amorphous Ga-Zn oxide (Ga:Zn = 1:1), Ga atom (bonded to 4 O; 3.19 Å from the defect) at an O vacancy holding one H (charge +1; as H on metal; the missing O was bonded to 2 Ga and 2 Zn; nearest metals Zn at 1.6 Å, Zn at 1.9 Å, Ga at 3.1 Å, Zn at 3.1 Å and Ga at 3.2 Å); r²SCAN (remark: such values missed their lab check; a learned potential made the glass; includes a lasting rearrangement of the glass); quadrupole coupling C_Q of ⁷¹Ga 20.4 MHz; field-gradient asymmetry η 0.46